Simulation summary

crystal	space group	case	theory	remark	result	measured
C4H6S2	Fdd2	-	PET-OMAD-S+D3(BJ) (machine-learned potential)	-	V/N 11.4 A^3/atom	-
monoclinic YFeIn	C2/m, no. 12	under 8 GPa	DFT (PBEsol)	-	DOS within ~0.2 eV of E_F 0.721 states/eV per atom; spin polarization ratio near the Fermi energy 20.61 %; maximum spin magnetic moment on a single atom 0.524 μ_B	-
orthorhombic FeSi₂	-	-	M08-SO	-	computed band gap 3.78 eV	band gap = 0.86 eV (β, 77 K, indirect, optical measurements)
monoclinic Na₂YBiTe₄	P2/m, no. 10	-	vdW-DF-C09	doubtful: it includes the strain energy of another functional's geometry	formation energy per atom -0.97 eV atom⁻¹	-